rhombohedral Sc₂Fe₃Ir intermetallic (R3̄m, No. 166), Fe-site Ni (Ni_Fe), substituted fraction x = 1/12
functional: HSE06
remark: doubtful: it includes the strain energy of another functional's geometry
substitution energy E_sub: -0.32 eV

tetragonal Y₂GeMoO₈ (I4̄, No. 82), Ge-site In (In_Ge), substituted fraction x = 1/4
functional: r2SCAN+D3(BJ)
substitution energy E_sub: 3.35 eV

orthorhombic nickel silicide (NiSi) (Pmmn, No. 59), Ni-site Mo (Mo_Ni), substituted fraction x = 1/16
functional: LDA
remark: doubtful: it includes the strain energy of another functional's geometry
substitution energy E_sub: 1.08 eV

trigonal scandium indium aluminum nitride (Sc₂InAl₃N₆) (P3̄m1, No. 164), Al-site Si (Si_Al) (site 2 of 2), substituted fraction x = 1/12
functional: PBEsol
substitution energy E_sub: 1.65 eV

A15 Mo₃Ir, Ir-site Cu (Cu_Ir), substituted fraction x = 1/8
functional: TM
remark: doubtful: it includes the strain energy of another functional's geometry
substitution energy E_sub: 0.83 eV

rhombohedral molybdenum bismuth selenide (Mo₆BiSe₈) (R3̄, No. 148), Mo-site W (W_Mo), substituted fraction x = 1/12
functional: HSE06
remark: doubtful: the cells may differ in a second way, such as a distortion that only some of them made, so their differences needn't come from the stated change
substitution energy E_sub: 0.47 eV

monoclinic potassium lanthanum titanium oxide (KLaTi₂O₆) (C2/m, No. 12), O-site S (S_O) (4-fold site), substituted fraction x = 1/18
functional: LDA
remark: doubtful: it includes the strain energy of another functional's geometry
substitution energy E_sub: 3.04 eV

trigonal Ta₃MoZn₈ intermetallic (P3m1, No. 156), Zn-site Cu (Cu_Zn) (site 1 of 4), substituted fraction x = 1/24
functional: BEEF-vdW
remark: doubtful: it includes the strain energy of another functional's geometry
substitution energy E_sub: 0.16 eV